Calculated properties

## pristine Cu(111), tetrakis(ethylmethylamido)hafnium adsorbed on a full inhibitor layer of acetylacetone (enol) (bound by Hacac → C5H7O2* + ½ H2; 2.7 per nm²), less one molecule per cell,, 1.48 nm² supercell, gas pressure 10 Pa
transition-state theory on optB88-vdW//r2SCAN+rVV10 results
remark: not checked against measurements; with estimated vibrations
log10 of the equilibrium fractional coverage by the intact molecule, ignoring reactions (250 °C): -3.7

## vacant O site in amorphous In–Ga–Zn oxide (In:Ga:Zn = 5:1:3), structure 2, 168 atoms per cell, EF = EC, μ = ½E(O2)
DFT-HSE06 results
remark: a learned potential made the glass; not checked against measurements; the highest saddle's energy is only estimated; corrected for the glass's own relaxation
lowest formation energy plus long-range migration barrier (charge +2): 2.65 eV

## bare Ge(100), with buckled dimers (p(2×2)), one impact of a neutral 25 eV Ar atom, incident along the normal, on a line that passes 0.78 Å from Ge 3.0 Å below the top and 1.28 Å from Ge 4.4 Å below the top, slab at 0 K, at the moment of the greatest force on the projectile
RPBE on r2SCAN geometries results
remark: not checked against measurements; one trajectory, not a mean
potential energy (relative to the slab at rest and the projectile far away): 13.97 eV

## TMCS adsorbed on a bare TiN(100) surface, adsorbed as the whole molecule, 0.86 per square nanometre
r2SCAN+rVV10 results
remark: at best metastable, as a reacted form is lower in r2SCAN+rVV10
deformation energy of the surface: 0.03 eV
deformation energy of the adsorbate: 0.06 eV
interaction energy of the deformed adsorbate and surface: -0.79 eV
nonlocal dispersion term of the adsorption energy: -0.43 eV

## hydroxylated monoclinic HfO2 (-111) facet with 2.3 terminal OH and 2.3 μ-OH groups per nm², surface O atom (bonded to Hf, and to Hf of the adsorbate; accepting an H bond from O; level with the adsorbate-free surface's top heavy atom) beside the adsorbed product of the step O-Hf(NMe2)3* → O-HfH(NMe2)2* + MeN=CH2 (earlier: Hf(NMe2)4 binds at O-H and loses NMe2 as HNMe2), surface coverage 0.76 nm⁻²
HSE06 ΔSCF on r2SCAN+rVV10 geometries results
remark: its lab check passed, but had no case like this; the product may have lower forms
core-level O 1s binding energy (from the vacuum level of the adsorbate-free surface, calibrated to one measured line): 535.12 eV
core-level O 1s binding-energy shift (relative to the substrate's own line): -0.08 eV

## AbC AcB-stacked antiparallel bilayer SnS2, +2% in-plane biaxial strain, sites labeled bottom to top, uppercase for anions and lowercase for cations
HSE06 on r2SCAN+rVV10 geometries results
remark: not checked against measurements
mean electrostatic potential at the upper layer's atoms minus the lower's: 8.1 mV

## gaseous FSO3H, name: fluorosulfonic acid
PBE0-D3(BJ)//ωB97X-D3(BJ) results
remark: not checked against measurements
adiabatic electron affinity (the anion is in loosely held pieces): 2.21 eV
anion vertical detachment energy (the anion is in loosely held pieces): 4.45 eV

## isolated Sb atom on substrate-free 1T-PtS2 single layer with a cross-layer S vacancy pair on nearest-neighbour top and bottom sites, adsorption configuration, supercell of 46 atoms excluding the adatom
r2SCAN+rVV10 results
highest filled level relative to the vacuum (on the atom's side): -6.06 eV
lowest empty level relative to the vacuum (on the atom's side): -5.71 eV

## w-AlN:Sc with Sc at 33.3% of cation sites, filling adjacent (0001) cation layers successively, supercell of Al32Sc16N48, σij = 0 for all components
DFT-r2SCAN results
static permittivity perpendicular to c (at fixed strain): 9.75
static permittivity along c (at fixed strain): 11.01

## reaction RhCp(CO)2* + O* → RhCp(CO)* + CO2* on Rh(111) precovered with 5.1 O per nm², supercell area of 1.57 nm²
harmonic transition-state theory on optB88-vdW//rev-vdW-DF2 results
remark: the same calculation in rev-vdW-DF2 missed its lab check on clean surfaces' barriers; the barrier may be too high, as the path starts above the reactants' lowest state; may be too fast, as any rise to the separated fragments isn't counted
log10 of the forward rate constant in s⁻¹ (200 °C, per site at unit coverages): -1.4
log10 of the forward rate constant in s⁻¹ (300 °C, per site at unit coverages): 1.2
log10 of the forward rate constant in s⁻¹ (400 °C, per site at unit coverages): 3.0

## Zr-N cleavage by F⁻(aq) in Zr(OH)3-NHZr(OH)3 (oxidized Zr nitride surface, cluster model), explicit solvation by 3 further H2O, 1 mol dm⁻³ etchant, mechanism in which the metal first coordinates the new ligand
LC-ωPBE-D3(BJ)/SMD//B3LYP-D4 results
remark: this method missed its lab check; the metal has fewer neighbors than in many solids, so may react far more easily than its film; the metal may hold too few waters; ωB97M-V's barriers on metals are below measured ones; forms with a further bridge, which can be much lower, were left out
Gibbs energy barrier at 25 °C (largest rise from the reactants or any minimum reached first): 60.3 kJ/mol
log10 of the Eyring rate per bond in s⁻¹ (25 °C, 1 mol/L of etchant): 2.2

## Ru(tmm)(CO)3 adsorbed on Ru(0001) precovered with 3.1 tmm per nm², 1.59 nm² cell, tmm: trimethylenemethane
r2SCAN+rVV10//rev-vdW-DF2 results
remark: the same calculation in rev-vdW-DF2 missed its lab check on clean surfaces
adsorption energy (negative if bound): -0.57 eV

## amorphous In-Ga-Zn oxide (In:Ga:Zn = 3:1:1), O atom (bonded to 2 In and 1 Zn; 3.91 Å from the defect) at an O vacancy holding one H (charge +1; as H on metal; the missing O was bonded to 1 In and 3 Zn; nearest metals Zn at 2.0 Å, Zn at 2.1 Å, Zn at 2.4 Å, In at 2.5 Å and In at 3.0 Å)
LAK on r2SCAN geometries results
remark: such values missed their lab check; a learned potential made the glass
quadrupole coupling C_Q of ¹⁷O: 4.32 MHz

## one Pd adatom on free-standing monolayer h-BN with a four-atom hole (one N and its three neighbours) whose 6 rim atoms each carry one H
HSE06+rVV10 on r2SCAN+rVV10 geometries results
remark: the same calculation in r2SCAN+rVV10 missed its lab check
binding energy (at its deepest site, against the free atom, positive if bound): 1.01 eV
energy relative to the free atom (at the transition state for passing through): -0.38 eV
energy relative to an adatom on the pristine sheet (at its deepest site): -0.02 eV
energy relative to an adatom on the pristine sheet (at the transition state for passing through): 0.61 eV

## dried amorphous SiO2, with strained, exposed Si and 1.4 free OH per nm², C atom (bonded to 3 H and C; one of 3 alike) of intact adsorbed (2,4-dimethylpentadienyl)(ethylcyclopentadienyl)ruthenium, coverage 0.69 per nm²
PBEsol ΔSCF on r2SCAN+rVV10 geometries results
remark: not checked against measurements; one small patch, and a learned potential made the glass; the surface is metastable, as it has a lower form
core-level C 1s binding-energy shift (relative to C bonded to 3 H and C in gaseous Ru(EtCp)(dmpd), 1.51 Å from its heavy neighbour): 0.96 eV

## gaseous LaOBr, name: bromooxolanthanum
ωB97M-V without VV10//ωB97X-D3(BJ) results
dipole moment: 8.04 D

## amorphous InGaZnO4 generated with a cooling rate of 3 K/ps, O atom (bonded to 3 In and 1 Ga; to 2 In and 1 Ga without the defect; 2.46 Å from the defect) at an O vacancy holding one H (charge -1; as H on metal; the missing O was bonded to 2 In and 1 Ga; nearest metals Ga at 1.5 Å, In at 1.8 Å, In at 2.3 Å, Zn at 3.1 Å and Zn at 3.2 Å)
LAK on r2SCAN geometries results
remark: such values missed their lab check; a learned potential made the glass; it may ionize in a larger cell; metals trap two of the electrons, and in HSE06 such forms are almost never as stable as charge +1
quadrupole coupling C_Q of ¹⁷O: 3.50 MHz

## F-for-O substitution in amorphous In-Ga oxide with 1 In to every 1 Ga, at an O site originally bonded to Ga at 1.82 Å, In at 2.03 Å, Ga at 2.11 Å, Fermi level at the conduction band minimum, against ½F2 and ½O2
DFT-HSE06 results
remark: a learned potential made the glass; not checked against measurements; one site in one model; the ion has left its site, so it's more like an interstitial near a neutral vacancy; includes a lasting rearrangement of the glass
formation energy (charge -1): 0.17 eV

## an isolated pair of neutral Ni and Ta atoms, lowest electronic state found, relative to the separate atoms
scalar-relativistic r2SCAN results
remark: not checked against measurements; lacks spin-orbit coupling, which matters here
interaction energy (1.6 Å apart): 2.617 eV
interaction energy (1.8 Å apart): -1.392 eV
interaction energy (2 Å apart): -2.643 eV

## amorphous Ta2O5 surface with an OH density of 4.7 nm⁻², reaction O-H* + MoO2Br2 → O-MoOBr2(OH)*, 1.27 nm² supercell, gas pressure 10 Pa
transition-state theory on r2SCAN+rVV10 results
remark: this method missed its lab check on sticking probabilities; a higher saddle may lie on the way; includes a surface proton's move; one patch of a glass that a learned potential made; other bonds change too; the slab has a lower form; with estimated vibrations
log10 of the prefactor of the reaction from the adsorbed state in s⁻¹ (250 °C): 13.5
log10 of the rate constant of the reaction from the adsorbed state in s⁻¹ (250 °C): 11.5

## gas-phase dissociative electron attachment e⁻ + AlMe2(OSiH3) → AlMe2 + SiH3O⁻
ωB97M-V//ωB97X-D3(BJ) results
remark: not checked against measurements
thermochemical threshold energy at 0 K: 2.78 eV

## hydroxylated wurtzite ZnO(0001), OH_br density = 5.6 nm⁻² (br = bridging), reaction O-InMe2* + H2O → O-InMe(OH)* + CH4 (co-reactant's ligand exchange; following O-H* + InMe3 → O-InMe2* + CH4; the grafted In is bonded to one O and one OH of the surface), 1.08 nm² supercell
transition-state theory on rev-vdW-DF2//r2SCAN+rVV10 results
remark: r2SCAN+rVV10 missed its lab check on barriers; the polar slab has an unscreened field
log10 of the rate constant of crossing the barrier in s⁻¹ (from the adsorbed state, 400 °C): 5.4

## regular Si-N bond near the interface of nitrided SiO2 on the polar faces of 4H-SiC, 0.3 Å into the amorphous SiO2 from interface 1, the Si face, (0001), of 4H-SiC against nitrided SiO2, total charge 0, reaction: Si-N + H2 → Si-H + H-N
RPBE results
remark: one path at one site in one model; more than one step, with one saddle converged; not checked against measurements
forward barrier: 1.65 eV
reverse barrier: 0.89 eV

## formation of cyclo[CCCH2CHCHCHCHCH2]* and H* from cyclo[CCCH2CH2CHCHCHCH2]* on the IrAl(110) facet with Al/Ir termination
harmonic transition-state theory on rev-vdW-DF2 results
remark: this method missed its lab check on barriers
log10 of the forward rate constant in s⁻¹ (200 °C): 6.0
log10 of the forward rate constant in s⁻¹ (300 °C): 7.3
log10 of the forward rate constant in s⁻¹ (400 °C): 8.2
log10 of the backward rate constant in s⁻¹ (300 °C, per site at unit coverages): 1.3